Computed values

K2Sr3O4 (R-3m); r2SCAN; atomic volume 22 Å³ per atom